Calculated properties

- Al4PAs3 in P-43m: r2SCAN calculated density 3.394 g/cc, average distance from each atom to its closest neighbor 2.415 Å, lattice constant a 5.624 Å, average Al-site bond length (4 nearest neighbors) 2.436 Å
- SnSiC2 in R3m: PBE calculated density 5.108 g/cc, average distance from each atom to its closest neighbor 1.826 Å, lattice constant a 3.332 Å, length of lattice vector c 17.32 Å, average Sn-site bond length (3 nearest neighbors) 2.146 Å